Within r2SCAN+rVV10, a film of lanthanum hafnate (110) [Fd-3m] on silicon carbide (110) [F-43m] is found to have a work of separation of 1.41 J/m², a shortest distance across of 1.67 Å and an interface dipole of -1.43 eV.
a film of molybdenum disilicide (001) [I4/mmm] on germanium telluride (11-20) [R3m] was studied in r2SCAN+rVV10 (remark: this method failed a lab check: work of separation), where its work of separation equals 1.38 J/m².
a film of PrMg(110) [Pm-3m] on rhodium silicide (110) [P2_13] was studied in r2SCAN+rVV10, where its work of separation equals 2.80 J/m², its shortest distance across equals 2.70 Å and its contact potential equals -1.78 eV.
Within r2SCAN+rVV10, a film of Ga2AsP(100) [P-4m2] [zincblende (110)] on gallium arsenide (110) [F-43m] is found to have a work of separation of 1.87 J/m², a shortest distance across of 2.37 Å and an interface dipole of 0.05 eV.